First-principles data

Formula & System & Method & Remark & Segregation energy from its most stable site in bulk Al (negative if bound) (most stable site) [eV] \\
\hline
O solute at the fcc Al Σ3 (111)[1$\bar{1}$0] STGB (coherent twin) & GB solute coverage = 1.21 atoms nm⁻² & RPBE & the same calculation in r2SCAN missed its lab check; the solute's site lies off the boundary plane & -0.01 \\